When O2(ads) on Ir(100) is calculated with detailed balance with unit sticking on optB88-vdW//rev-vdW-DF2 (remark: the same calculation in rev-vdW-DF2 missed its lab check on binding energies), the log10 of the desorption rate constant in s⁻¹ (200 °C) is -4.3, the log10 of the desorption rate constant in s⁻¹ (300 °C) is -0.6 and the log10 of the desorption rate constant in s⁻¹ (400 °C) is 1.9. We ran detailed balance with unit sticking on rev-vdW-DF2 on adsorbed Al(CH2CHCH2)Cl2 on Al-terminated Ni2Al3(10-11) (remark: this method missed its lab check on binding energies) and found that its log10 of the desorption rate constant in s⁻¹ (200 °C) is -10.2, its log10 of the desorption rate constant in s⁻¹ (300 °C) is -5.0 and its log10 of the desorption rate constant in s⁻¹ (400 °C) is -1.5.